gaseous WF5(NHMe), name: pentafluoro(methylamido)tungsten by ωB97M-V//ωB97X-D3(BJ) (remark: the ion is at best metastable) -> positive-ion energy change on relaxing from the neutral's geometry -1.09 eV
gas-phase reaction Zr(OtBu)4 + H2O → Zr(OH)(OtBu)3 + tBuOH by PBE0-D3(BJ) (remark: not checked against measurements) -> enthalpy change of the reaction at 298 K 17.2 kJ/mol, reaction entropy ΔS_r (298 K, 1 bar) 26 J/(mol K)
a-InGaZnO (In:Ga:Zn = 1:4:1), Ga atom (bonded to 4 O; 3.82 Å from the defect) at interstitial H (charge -1; as a hydroxyl; nearest metals Ga at 2.4 Å, Zn at 2.5 Å, Zn at 2.5 Å, Ga at 2.8 Å and In at 3.0 Å) by r2SCAN (remark: such values missed their lab check; a learned potential made the glass; it may ionize in a larger cell; metals trap two of the electrons, and in HSE06 such forms are almost never as stable as charge +1) -> ⁷¹Ga QCC (C_Q) -17.4 MHz, η_Q 0.17
conversion of Mo(C₆H₆)₂(g) + Si₂H₆(g) into MoSi₂(s) + 2 C₆H₆(g) + 3 H₂(g) by ωB97M(2) with measured sublimation enthalpies and rev-vdW-DF2's formation energy of the solid (remark: the same calculation in ωB97M-V missed its lab check) -> ΔH_298K for the reaction -3.27 eV
Cu2O(100) with 5.6 bridging OH per nm² (a model of copper's native oxide), MoCl5 adsorbed on a full inhibitor layer of bis(dimethylamino)dimethylsilane (bound by SiMe2(NMe2)2 + H* → SiC4H12N* + C2H7N; 1.4 per nm²), less one molecule per cell,, 1.43 nm² cell by transition-state theory on HSE06-D3(BJ)//r2SCAN+rVV10 (remark: not checked against measurements; its electronic state is in doubt; with estimated vibrations) -> activation energy for molecular desorption from the Arrhenius equation at 400 °C 2.86 eV, log10 of the first-order rate constant for molecular desorption in s⁻¹ at 250 °C -10.7, log10 of the first-order rate constant for molecular desorption in s⁻¹ at 400 °C -4.5, log10 of the first-order rate constant for molecular desorption in s⁻¹ at 550 °C -0.6
a-In-Ga-O (cation ratio In:Ga = 1:2), O atom (bonded to 2 Ga; to 1 In and 2 Ga without the defect; 3.16 Å from the defect) at an O vacancy holding two H (charge 0; as two H on metals; the missing O was bonded to 1 In and 2 Ga; nearest metals Ga at 1.9 Å, In at 2.4 Å, In at 3.1 Å, Ga at 3.3 Å and Ga at 3.4 Å) by r2SCAN (remark: such values missed their lab check; a learned potential made the glass; includes a lasting rearrangement of the glass) -> ¹⁷O NMR quadrupolar coupling parameter C_Q -4.59 MHz, η_Q 0.79
wurtzite AlN with Mg on 8.33% of the cation sites and Ti on 8.33% of the cation sites, (0001) film at +2% biaxial strain, one quasi-random Al40Mg4Ti4N48 cell by LDA (remark: the same calculation in r2SCAN+rVV10 missed its lab check) -> ε_∞ perpendicular to c 4.97, out-of-plane optical dielectric constant (parallel to c) 5.35
gas-phase reaction MoO2I2 + H2 → MoO2HI + HI by transition-state theory on CCSD(T)//ωB97M-V (remark: not checked against measurements) -> log10 of the effective first-order rate constant in s⁻¹ for 100 Pa of coreactant at 200 °C -12.1, log10 of the effective first-order rate constant in s⁻¹ for 100 Pa of coreactant at 300 °C -9.2, log10 of the effective first-order rate constant in s⁻¹ for 100 Pa of coreactant at 400 °C -7.2
single O-for-Si substitution in the terminating Si plane of NiSi₂(111), optimized geometry has O off its nominal site by RPBE on rescaled rev-vdW-DF2 geometries (remark: the same calculation in rev-vdW-DF2 missed its lab check on pure metals) -> substitutional formation energy E_f (μ_O from gaseous H₂O minus H₂, μ_Si from bulk solid Si) 1.35 eV, segregation energy E_seg with respect to the same type of site at a depth of 4.6 Å (negative if this site is favoured) -0.59 eV
single gas-phase pair of neutral Cr and Ir atoms, classical trajectories on the repulsive branch of the lowest potential curve found, at the stated c.m. energy by scalar-relativistic MP2 (remark: not checked against measurements; far from CCSD(T), as second order isn't enough) -> cross section for momentum transfer at an energy of 100 eV 3.94 Å², cross section for momentum transfer at an energy of 300 eV 2.64 Å², cross section for momentum transfer at an energy of 1000 eV 1.55 Å², cross section for momentum transfer at an energy of 3000 eV 0.852 Å²
beryllium oxide (BeO) (space group P6₃mc), I2 stacking fault on (0001), ε_⊥ = +3% (tension positive), energies as enthalpies at the resulting constant normal stress by PBEsol on r2SCAN geometries -> electron potential energy discontinuity at the fault, positive if higher on the cation-face side -0.201 eV
H-covered Si(001)-2×1, band of the Ge-H stretch of GeH2 bonded to two Si (4 modes per cell) at the reacting site before the step H* + H* → H2(g) (with one atom from each of two neighbouring top atoms that aren't dimerised (GeH-H and GeH-H); each site atom also has an outer H), 2.4 nm² cell by r2SCAN+rVV10 -> ω_harm (lowest mode of the band) 2082 cm^-1, highest harmonic frequency in the band 2128 cm^-1, harmonic wavenumber for polarization perpendicular to the surface 2108 cm^-1, ω_harm (E ∥ surface) 2095 cm^-1
gas-phase dissociative ionization e⁻ + SnMe3 → SnMe2 + CH3⁺ + 2 e⁻ by B2GP-PLYP-D3(BJ)//ωB97X-D3(BJ) (remark: not checked against measurements) -> E_th (thermochemical, 0 K) 11.35 eV
wurtzite Al₀.₆₇Sc₀.₃₃N with 16.7% B on the cation sublattice, (0001) thin film under -3% biaxial strain, one quasirandom Al₂₄Sc₁₆B₈N₄₈ supercell, monodomain state by r2SCAN (remark: not checked against measurements) -> piezoelectric stress constant e33 1.17 C/m², piezoelectric stress constant e31 -0.82 C/m², piezoelectric stress constant e15 -0.40 C/m², effective piezoelectric stress coefficient e31,f of a clamped film -1.39 C/m²
a-InGaZnO₄ (cooling rate 270 K/ps), Zn atom (bonded to 4 O and 1 H; to 6 O without the defect; 1.80 Å from the defect) at interstitial H (charge -1; as H on metal; nearest metals Ga at 1.8 Å, Zn at 1.8 Å, Zn at 2.0 Å, Ga at 2.7 Å and In at 3.5 Å) by r2SCAN (remark: such values missed their lab check; a learned potential made the glass; usually not the lowest form at this charge) -> C_Q(⁶⁷Zn) 20.3 MHz, η_Q 0.84
β-Si₃N₄(0001) with 6.0 OH/nm² and 6.0 NH/nm², MoO2Cl2 adsorbed on a full inhibitor layer of bis(dimethylamino)dimethylsilane (bound by SiMe2(NMe2)2 + H* → SiC4H12N* + C2H7N; 2.0 per nm²), less one molecule per cell,, 1.50 nm² surface unit cell by HSE06-D3(BJ)//r2SCAN+rVV10 (remark: not checked against measurements; the slab has a lower form) -> adsorption energy of the intact molecule, negative when bound -1.04 eV
the reaction HF* → F* + H* on Ru(0001) precovered with 9.8 F per nm², 1.02 nm² cell by rev-vdW-DF2 (remark: this method missed its lab check on clean surfaces' barriers; the barrier may be too high, as the path starts above the reactants' lowest state; the layer rearranges into a higher form than its reference, and a lower one may exist; it binds differently on the clean surface) -> transition-state energy relative to that on the clean surface, both referenced to the gas phase 0.75 eV
atomic N adsorbed on hydroxylated rutile SnO2(110), with 4.7 terminal OH and 4.7 bridging OH per nm², at an adsorbate coverage of 0.78 per square nanometre by RPBE-D3//r2SCAN+rVV10 (remark: not checked against measurements; the gap nearly closes, so it's sensitive to the cell and method; a lower structure may have been missed; depends on the slab's thickness; at best metastable, as a reacted form is lower in r2SCAN+rVV10; a bond of the surface opens) -> adsorption energy, negative when adsorption is favourable -1.50 eV, adsorption energy E_ads, with ½ E(N₂) as the adsorbate reference 3.55 eV
alpha-quartz SiO2 (space group P3221), Al on Si's site next to interstitial H, charge -1, spin 1/2, about C1 symmetry, nucleus: Al with 4 O at 1.72 to 1.73 Å, part of the defect, 2.44 Å from the atom with the most spin by HSE06 (remark: this charge is never the stable one; the isotropic part lacks core polarization) -> a_iso(²⁷Al) -6.69 MHz, axial part b of the aluminum-27 hyperfine interaction (A∥ = A_iso + 2b) 0.86 MHz
amorphous In-Ga-Zn oxide (In:Ga:Zn = 1:2:1), Zn atom (bonded to 5 O at 1.96 to 2.19 Å), defect-free, quenched sample 2 by HSE06 on r2SCAN geometries (remark: such values missed their lab check; a learned potential made the glass) -> C_Q(⁶⁷Zn) -23.9 MHz
L12 Al₃Sc, Y on the Al site (Y_Al) by r2SCAN (remark: not checked against measurements) -> relaxation volume 20.1 Å3, biaxial strain coefficient of the defect formation energy ((001) plane, tensile positive), lowest value over all orientations -200 meV/%, maximum dE_f/dε over defect orientations for biaxial tensile strain in the (001) plane -181 meV/%, minimum ∂E_form/∂ε over orientations, uniaxial tension along [100] with lateral relaxation -83 meV/%, rate of change of the formation energy with uniaxial-stress tensile strain along [100], highest value over orientations -67 meV/%
thermal (plasma-free) ALD of Ir on Ir(111), Ir(CH₂CHCH₂)₃ + N₂H₄ chemistry, doses: 10 Pa for 2 s then 100 Pa for 10 s, with 5 s purges by a mean-field microkinetic model on optB88-vdW//rev-vdW-DF2 (worse than guessing on published processes) (remark: this model missed its lab check; the precursor already loosens a ligand as it lands; the model has no sink for the precursor's carbon, so any that stays limits growth; self-limited growth, with solid C favoured) -> net Ir growth per cycle at 200 °C 0.32 atoms/nm², net Ir growth per cycle at 300 °C 0.96 atoms/nm²
bis(1-dimethylamino-2-methyl-2-propoxo)nickel adsorbed on bare Cu(111), molecular adsorption, coverage 0.67 nm⁻² by rev-vdW-DF2 (remark: the same calculation in r2SCAN+rVV10 missed its lab check; partly dissociated, with a bond stretched by over 18%) -> adsorption energy, negative when adsorption is favourable -1.31 eV
SrSnO₃ with the perovskite structure, +2% biaxial strain in the (001) film plane, Pnma symmetry, axes of the pseudocubic cell with a ≤ b by LDA (remark: the same calculation in r2SCAN+rVV10 missed its lab check; r2SCAN+rVV10 missed a lab check of how strain shifts anatase's soft mode) -> soft-mode frequency (E ∥ a) 150 cm^-1, soft-mode frequency ω_s in the b direction 150 cm^-1, soft-mode frequency ω_s in the c direction 138 cm^-1, Δε_soft/ε_ion along a 0.14, fractional soft-mode contribution to ε_ion along b 0.14, soft-mode fraction of the ionic dielectric constant along c 0.39